At the level of a mean-field microkinetic model on RPBE//rev-vdW-DF2 (worse than guessing on published processes), thermal atomic layer deposition of nickel on Ni(111) from Ni(Me-amd)2, O2 and NH3 dosed in that order (doses: 10 Pa for 2 s then 100 Pa for 10 s then 100 Pa for 10 s, with 5 s purges, Me-amd: N,N'-dimethylacetamidinate) (remark: this model missed its lab check; the model has no sink for the precursor's carbon, so any that stays limits growth; saturation is unsure, as dense layers rebuild the surface; no growth of Ni; that may be false, as this functional puts deposition too far uphill) shows a net Ni growth per cycle at 300 °C of 0.00 atoms/nm² and a net Ni growth per cycle at 400 °C of 0.00 atoms/nm².